Simulation summary

Within r2SCAN+rVV10, the reaction Si-O + HBr → Si-Br + H-O of one molecule with one Si-O bond in Si40O70 model of amorphous SiOₓ with x = 1.75 (initial state with the molecule next to one representative site: d(Si–O) = 1.63 Å, ∠Si–O–Si = 137°, attacked Si neighbors 4 O, leaving O neighbors 2 Si) (remark: the glass is a bond-switching model) is found to have a Bader charge of the attacked Si of 3.26 e, a Bader charge of the leaving O of -1.63 e, a Bader charge of the molecule's Br of -0.12 e and a Bader charge of the transferred H of 0.16 e.

The reaction Si-O + HCl → Si-Cl + H-O of one molecule with one Si-O bond in amorphous Hf2Si2O5N2 (at one 1.58 Å bond picked for a low transition state, with the attacked Si bonded to 4 O, and the leaving O to 1 Si and 1 Hf at an angle of 139° to the bond, in the product) was studied in r2SCAN+rVV10 (remark: a learned potential made the glass; other bonds change too; the molecule splits at another bond first; the attacked bond doesn't fully break), where its Bader charge of the attacked Si equals 3.20 e, its Bader charge of the leaving O equals -1.41 e, its Bader charge of the molecule's Cl equals -0.76 e and its Bader charge of the transferred H equals 0.62 e.

The reaction Si-Si + HBr → Si-Br + H-Si of one molecule with one Si-Si bond in amorphous H12Si108 (a-Si:H, 10 at.% H) (at one 2.29 Å bond picked as typical, with the attacked Si bonded to 1 H and 3 Si, and the leaving Si to 4 Si at angles of 103°, 113° and 123° to the bond, in the product) was studied in r2SCAN+rVV10 (remark: a learned potential made the glass; other bonds change too; the attacked bond doesn't fully break), where its Bader charge of the attacked Si equals 0.57 e, its Bader charge of the leaving Si equals -0.09 e, its Bader charge of the molecule's Br equals -0.61 e and its Bader charge of the transferred H equals -0.74 e.

Within r2SCAN+rVV10, the reaction Si-C + HCl → Si-Cl + H-C of one molecule with one Si-C bond in a-SiC:H with 42 at.% H (modeled as Si40C44H60) (at one 1.9 Å bond picked for a low transition state, with the attacked Si bonded to 4 C, and the leaving C to 4 Si at angles of 84°, 104° and 136° to the bond, at the transition state) (remark: the glass is a bond-switching model; the highest of 2 saddles) is found to have a Bader charge of the attacked Si of 2.67 e, a Bader charge of the leaving C of -2.08 e, a Bader charge of the molecule's Cl of -0.71 e and a Bader charge of the transferred H of 0.01 e.

Within r2SCAN+rVV10, the reaction Si-Si + HCl → Si-Cl + H-Si of one molecule with one Si-Si bond in amorphous Si52N56H16 (a model of Si-rich SiN:H at 13 at.% H concentration) (at one 2.43 Å bond picked for a low transition state, with the attacked Si bonded to 1 H, 2 N and 1 Si, and the leaving Si to 3 N and 1 Si at angles of 91°, 98° and 145° to the bond, with the molecule beside it, before it reacts) (remark: the glass is a bond-switching model) is found to have a Bader charge of the attacked Si of 2.28 e, a Bader charge of the leaving Si of 2.20 e, a Bader charge of the molecule's Cl of -0.42 e and a Bader charge of the transferred H of 0.36 e.

Within r2SCAN+rVV10, the reaction Si-O + H2S → Si-SH + H-O of one molecule with one Si-O bond in SiO2 (amorphous, Si:OH = 6:1, model formula Si36O75H6) (post-reaction structure for one scissile bond (1.61 Å, chosen for a low TS), attacked Si center bound to 4 O, leaving-group O to 2 Si at 140° to the scissile bond) (remark: the glass is a bond-switching model) is found to have a Bader charge of the attacked Si of 3.12 e, a Bader charge of the leaving O of -1.46 e, a Bader charge of the molecule's S of -0.68 e and a Bader charge of the transferred H of 0.64 e.

The reaction Si-N + H2S → Si-SH + H-N of one molecule with one Si-N bond in amorphous phase of Si2N2O (first-order saddle point, one 1.73 Å bond chosen as representative, attacked Si (1 O, 3 N), leaving N (3 Si, at 108° and 111° to the bond)) was studied in r2SCAN+rVV10 (remark: a learned potential made the glass; the attacked bond doesn't fully break), where its Bader charge of the attacked Si equals 3.12 e, its Bader charge of the leaving N equals -2.14 e, its Bader charge of the molecule's S equals -0.41 e and its Bader charge of the transferred H equals 0.35 e.

The reaction Si-O + NH3 → Si-NH2 + H-O of one molecule with one Si-O bond in amorphous TiSi2O6 (at one 1.64 Å bond picked for a low transition state, with the attacked Si bonded to 4 O, and the leaving O to 1 Si and 1 Ti at an angle of 140° to the bond, at the transition state) was studied in r2SCAN+rVV10 (remark: a learned potential made the glass), where its Bader charge of the attacked Si equals 3.21 e, its Bader charge of the leaving O equals -1.06 e, its Bader charge of the molecule's N equals -1.47 e and its Bader charge of the transferred H equals 0.52 e.

The reaction Si-O + HBr → Si-Br + H-O of one molecule with one Si-O bond in amorphous phase of MgSiO3 (at one 1.66 Å bond picked for a low transition state and for a low product, with the attacked Si bonded to 4 O, and the leaving O to 1 Si and 2 Mg at angles of 93° and 115° to the bond, in the product) was studied in r2SCAN+rVV10 (remark: a learned potential made the glass; other bonds change too; the molecule splits at another bond first; the attacked bond doesn't fully break), where its Bader charge of the attacked Si equals 3.11 e, its Bader charge of the leaving O equals -1.47 e, its Bader charge of the molecule's Br equals -0.75 e and its Bader charge of the transferred H equals 0.66 e.

Within r2SCAN+rVV10, the reaction Si-C + HCl → Si-Cl + H-C of one molecule with one Si-C bond in hydrogen-free silicon oxycarbide glass with 9 atomic percent carbon (simulated as Si42C10O64) (FS, typical bond of 1.89 Å, Si bonded to 2 O and 2 C, leaving C to 4 Si at 84°, 103° and 112° to it) (remark: the glass is a bond-switching model; other bonds change too) is found to have a Bader charge of the attacked Si of 3.02 e, a Bader charge of the leaving C of -2.01 e, a Bader charge of the molecule's Cl of -0.76 e and a Bader charge of the transferred H of 0.06 e.

Within r2SCAN+rVV10, the reaction Si-O + HCl → Si-Cl + H-O of one molecule with one Si-O bond in a-SiOCN (11 at.% H, Si40O40N18C10H14 supercell) (at one 1.66 Å bond picked as typical, with the attacked Si bonded to 2 O, 1 N and 1 C, and the leaving O to 2 Si at an angle of 120° to the bond, in the product) (remark: the glass is a bond-switching model) is found to have a Bader charge of the attacked Si of 3.00 e, a Bader charge of the leaving O of -1.45 e, a Bader charge of the molecule's Cl of -0.77 e and a Bader charge of the transferred H of 0.64 e.

The reaction Si-O + CH3OH → Si-OCH3 + H-O of one molecule with one Si-O bond in phosphosilicate glass (PSG) with P:Si = 1:8 (Si32P4O74 model) (host alone without the guest molecule, one representative 1.61 Å bond in a 162° Si–O–Si linkage, with 4 O ligands on the Si to be attacked and 2 Si on the leaving O) was studied in r2SCAN+rVV10 (remark: the glass is a bond-switching model), where its Bader charge of the attacked Si equals 3.28 e and its Bader charge of the leaving O equals -1.64 e.

The reaction Si-O + HBr → Si-Br + H-O of one molecule with one Si-O bond in organosilicate glass (SiCOH) with CH3/Si = 1/3 (Si30C10O55H30 model) (activated complex for one scissile bond of 1.65 Å, chosen for a low-energy TS, Si under attack linked to 3 O and 1 C, leaving-group O linked to 2 Si at 122° to that bond) was studied in r2SCAN+rVV10 (remark: the glass is a bond-switching model), where its Bader charge of the attacked Si equals 2.99 e, its Bader charge of the leaving O equals -1.50 e, its Bader charge of the molecule's Br equals -0.67 e and its Bader charge of the transferred H equals 0.67 e.

Within r2SCAN+rVV10, the reaction Si-O + HF → Si-F + H-O of one molecule with one Si-O bond in amorphous phase of Na2Si2O5 (in the final state of the reaction at Si in 4-fold O coordination, cleaving a typical 1.67 Å bond to O that linked 2 Si at an angle of 128°) (remark: a learned potential made the glass; other bonds change too) is found to have a Bader charge of the attacked Si of 3.24 e, a Bader charge of the leaving O of -1.48 e, a Bader charge of the molecule's F of -0.88 e and a Bader charge of the transferred H of 0.65 e.

The reaction Si-O + HBr → Si-Br + H-O of one molecule with one Si-O bond in amorphous phase of La2Si2O7 (at the saddle point for breaking a typical 1.66 Å bond between the Si under attack (4 O neighbors) and the leaving O (2 Si neighbors, bond angle 118°)) was studied in r2SCAN+rVV10 (remark: a learned potential made the glass; other bonds change too; the highest of 3 saddles; a higher saddle may lie on the way), where its Bader charge of the attacked Si equals 3.22 e, its Bader charge of the leaving O equals -1.61 e, its Bader charge of the molecule's Br equals -0.27 e and its Bader charge of the transferred H equals 0.28 e.

The reaction Si-C + H2S → Si-SH + H-C of one molecule with one Si-C bond in carbon-bridged OSG (SiCOH) with bridging CH2:O = 1:3 (model Si32C16O48H32) (before exposure to the molecule, at one typical 1.84 Å bond joining the target Si (neighbors: 3 O, 1 C) to the leaving C (neighbors: 2 H, 2 Si, angles to this bond 110°, 110° and 110°)) was studied in r2SCAN+rVV10 (remark: the glass is a bond-switching model), where its Bader charge of the attacked Si equals 3.15 e and its Bader charge of the leaving C equals -1.45 e.

Within r2SCAN+rVV10, the reaction Si-O + CH3OH → Si-OCH3 + H-O of one molecule with one Si-O bond in borophosphosilicate glass (Si28B6P4O75, B:P:Si = 3:2:14) (at the saddle point for breaking a typical 1.61 Å bond between the Si under attack (4 O neighbors) and the leaving O (2 Si neighbors, bond angle 137°)) (remark: the glass is a bond-switching model; the highest of 2 saddles) is found to have a Bader charge of the attacked Si of 3.26 e, a Bader charge of the leaving O of -1.54 e, a Bader charge of the molecule's O of -1.35 e and a Bader charge of the transferred H of 0.68 e.